DFT results

Crystal, Symmetry, System, Method, Remark, Result, measured
ilmenite-type magnesium metasilicate, -, -, GW (G₀W₀@r2SCAN), -, calculated max. energy gap near EF 9.285 eV; calculated E_LUMO − E_HOMO 9.285 eV, "MgSiO3 (enstatite, Pbca): band gap 8.8 eV (300 K, normal-incidence specular reflectance)"
Ba3 Nb4 O15 Pb2, "P3m1, No. 156", -, HSE06, -, a-axis lattice constant 5.752 Å; c 11.70 Å; ρ 7.124 g/cm^3; average nearest-neighbor distance 2.061 Å; average bond length from Ba to its 12 closest atoms 2.882 Å, -
Nb2GaC, R-3m, -, r2SCAN+D3(BJ)-ATM, -, density of states within about 0.2 eV of the Fermi energy 0.433 states/eV per atom; avg. Fermi velocity vF 5.041 10⁵ m/s, -
gallium orthoniobate, "Pnc2, No. 30", "(010) surface plane, 4.7 Å thick", r2SCAN, -, ionization energy 9.0 eV, -
Al3 Co1 La3 Si2, "P6̄2m, No. 189", "(101̄0) surface plane, 18.4 Å thick", r2SCAN, -, density of states within about 0.2 eV of the Fermi energy 0.476 states/eV per atom, -
Cu1 Fe1 Pt1, "Imm2, No. 44", "(100) surface plane, 4.0 Å thick", PBEsol, -, net spin moment 1.2 μ_B/atom, -
osmium ditelluride, "Pnnm, No. 58", "(100) surface plane, 21.1 Å thick", PBEsol, -, surface energy per unit area 1.8 J/m^2, -
LiSeAsS, Cm, "(010) surface, 7.9 Å film", r2SCAN, -, calculated bandgap 1.1 eV, -
Ga2 O7 Ti2, "P2₁/c, No. 14", "Ga_Ti⁰, 44-atom supercell, elemental reference states", MACE-MPA-0 (machine-learned potential), -, formation enthalpy 4.7 eV, -
Mo3 Se6 Te2 W1, "Cm, No. 8", "P_Se (site 1 of 3), substituted fraction x = 1/12", r2SCAN+rVV10, -, a-axis lattice constant 6.733 Å; b 26.46 Å; c 3.367 Å; average bond length at the dopant site (3 nearest neighbors) 2.408 Å; relative change in volume per atom -1.380 %, -
SrCu2B2O6, I4/mcm, "Ge substituting for B, 1 in 8", r2SCAN, not the ground state, maximum local spin moment 0.784 μ_B, -
Mo1 S2 Se2 Ta1, "P6̄m2, No. 187", -, SCAN, -, density of states within about 0.4 eV of the Fermi energy 0.434 states/eV per atom, -
NiAs-type baria, "P6₃/mmc, No. 194", -, LDA, -, calculated minimum direct band gap 2.413 eV, "BaO (NaCl type, Fm-3m): smallest direct gap 3.98 eV (single crystal, 2 K, direct gap at X point)"
Au1 Cu9 Pt2, "P4/mmm, No. 123", "V_Cu⁰ (site 1 of 4), 48 atoms per supercell", r2SCAN, -, density of states within about 0.4 eV of the Fermi energy 0.329 states/eV per atom, -
Cr1 Mn2 Si1, "P4/mmm, No. 123", "Cr_Mn⁰, 32 atoms per supercell", HSE06, "doubtful: a missing or small moment may come from starting with too little spin, or none", density of states within about 0.4 eV of the Fermi energy 0.215 states/eV per atom, -
ordered In₀.₅Al₀.₅Se, "C2/c, No. 15", "(001) surface plane, 9.8 Å thick", r2SCAN+rVV10, -, surface energy per unit area 0.6 J/m^2, -
Ag3 Cu2, "I4/mmm, No. 139", "(110) surface plane, 5.9 Å thick", HSE06, -, calculated bandgap 0.0 eV, -
MgLaNO, Pmc21, "neutral N vacancy, 32-atom cell", BLYP, doubtful, calculated max. energy gap near EF 0.310 eV, -
germanium disulphide, "Fdd2, No. 43", "Bi_Ge (site 1 of 2), substituted fraction x = 1/12", r2SCAN, -, ΔE_sub 1.5 eV, -
Mo9 Ta2, "P1̄, No. 2", "Nb_Ta, substituted fraction x = 1/6", BEEF-vdW, doubtful: it includes the strain energy of another functional's geometry, ΔE_sub 0.2 eV, -
stannite Cu₂HgSnSe₄, -, "Hf_Cu, substituted fraction x = 1/8", r2SCAN, -, a-axis lattice constant 5.907 Å; c 11.85 Å; average bond length at the dopant site (4 nearest neighbors) 2.533 Å; relative change in volume per atom 4.616 %, -
Li2 Mg1 S1 Se3 Si1, "Cm, No. 8", -, HSE06, -, calculated bandgap 3.5 eV, -
Co1 Pt2, "I4₁/amd, No. 141", -, PBEsol, -, net spin moment 0.8 μ_B/atom, -
Ga1 Pd2 Sc1, "P6₃/mmc, No. 194", "(101̄0) surface plane, 7.4 Å thick", PBEsol, -, calculated bandgap 0.0 eV, -
VPt, P4/mmm, "(101) surface, 19.8 Å film", r2SCAN, -, surface energy per unit area 2.4 J/m^2, -
YMnNiGe2, I-4m2, "(100) surface, 8.0 Å film", SevenNet-0 (machine-learned potential), -, surface energy per unit area 1.2 J/m^2, -
Nb1 Rh3, "Pm3̄m, No. 221", "Na_Nb, dopant: Na, 25%", HSE06, -, density of states within about 0.4 eV of the Fermi energy 0.568 states/eV per atom, -
YHfIr2, P4/mmm, "(110) surface, 6.8 Å film", vdW-DF2, -, density of states within about 0.2 eV of the Fermi energy 0.612 states/eV per atom, -
Cl6 Cr1 Cs1 V1, "P312, No. 149", "(112̄0) surface plane, 12.4 Å thick", BEEF-vdW, -, electron affinity (EA) 5.1 eV, -
wurtzite-derived magnesium germanium nitride, -, "vanadium incorporated on the Ge sublattice, substituted fraction x = 1/8", r2SCAN+rVV10, -, total spin magnetic moment of the cell 1 μ_B; maximum local spin moment 0.802 μ_B, -
fluorite neptunia, -, "(111) surface plane, 12.3 Å thick", r2SCAN, -, surface energy per unit area 0.9 J/m^2, -
ordered Mn₂Ga₀.₅Al₂.₅, "C2/m, No. 12", -, BLYP, -, net spin moment 0.9 μ_B/atom, -